Calculated properties

According to hybrid DFT (HSE06), ordered Cd0.5Mg0.5S in Pmn2_1 ([001] axis strained uniaxially by +1.2%) has a calculated minimum vertical band gap of 3.012 eV.
At the MACE-MPA-0 (machine-learned potential) level, AlGaPbO4 in P4/nbm (remark: without LO-TO splitting) shows a highest Γ-point phonon frequency of 746 cm⁻¹.
At the LDA (VWN) level, Zn2Rh3Mo in P4/mmm shows a calculated bandgap energy of 0.0 eV.
According to DFT (r2SCAN), B20 RuGe in P213 (+1.5% biaxial strain in the (111) plane) (remark: without LO-TO splitting) has a highest Γ-point phonon frequency of 298 cm⁻¹.
According to r²SCAN+D3(BJ)-ATM, GaSc3O in Pm-3m has a mean atomic volume of 16 Å^3/atom.
According to DFT-PBEsol, AlAuHf in F-43m (remark: without LO-TO splitting) has a highest Γ-point phonon frequency of 260 cm⁻¹.
At the DFT (r2SCAN) level, CdSnS2 in R-3m (cell parameters taken from SnHgS2) shows a lowest Γ-point phonon frequency excluding acoustic modes (imaginary reported as negative) of 13.90 cm⁻¹.
According to DFT (r2SCAN), Mg2Ge2As3P in C2 has a mean atomic volume of 24 Å^3/atom.
According to PET-MAD-S 1.6+D3(BJ) (machine-learned potential), InAl3S4 in P63mc has a lowest Γ-point phonon frequency excluding acoustic modes (imaginary reported as negative) of 15.43 cm⁻¹.
At the r²SCAN+D3(BJ) level, ordered SnS0.5Se1.5 in C2/m shows an incompressibility of 32 GPa.
At the hybrid DFT (HSE06) level, ordered CuIn0.5Ga0.5SeTe in C2 (+3% isotropic strain within the (001) plane) shows a calculated minimum vertical band gap of 0.798 eV, an energy difference ΔE with respect to the unstrained lattice of 14.48 meV/atom and a mean biaxial stress (tension positive) of 2.844 GPa.
At the DFT-PBEsol level, CuIn2Co in P4/mmm (remark: not the ground state) shows a polycrystalline P-wave velocity of 4.314 km s⁻¹, a S-wave velocity of the polycrystalline material of 2.074 km s⁻¹ and an elastic-constant Debye temperature TD of 278.8 K.